Calculated properties

Q: What does rVV10 give for C11H20N2Te3 (P1, no. 1) (remark: doubtful)?
A: The mh* (harmonic average over directions) is 2.780 m0.

Q: What does r²SCAN give for Sc2HfZr2Co2 (P1, no. 1) (uniaxial strain ε = +2% along [100])?
A: The mean atomic volume is 19.5 Å3/atom.

Q: What does MS-PBEl give for WNi2 (I4/mmm, no. 139)?
A: The electronic density of states near the Fermi level (within about 0.2 eV) is 0.510 states/eV per atom and the average band velocity magnitude at EF is 1.988 10⁵ m/s.

Task: estimate the GGA-PBEsol result for strontium aluminum niobate (Sr2AlNbO6) (Fm-3m, no. 225).
Answer: effective mass of electrons 0.85 m0

Q: What does r²SCAN give for strontium metaplumbate (SrPbO3) (Imma, no. 74) (remark: doubtful)?
A: The mh* (harmonic average over directions) is 0.735 m0.

Q: What does r²SCAN give for MoAl12 (Im-3, no. 204)?
A: The length of lattice vector a is 7.530 Å, the ρ is 3.265 g/cm³ and the mean nearest-neighbor separation is 2.709 Å.
Measurements on it find a = 7.573 Å (body-centred cubic) and a density of 3.28 g/cm³ (pycnometric).

Q: What does HSE06 give for Ti4CoCu8Al3 (P4/mmm, no. 123) (under biaxial strain of -0.8% in the (001) plane) (remark: doubtful: the cells may be in different spin or electronic states, so their differences needn't come from the stated change)?
A: The electronic density of states near the Fermi level (within about 0.4 eV) is 0.380 states/eV per atom, the spin polarization near the Fermi level is 8.96 % and the maximum atom-resolved spin moment is 2.083 μ_B.

Q: What does MS2 give for Mg5SSe4 (Immm, no. 71)?
A: The mh* (harmonic average over directions) is 0.601 m0.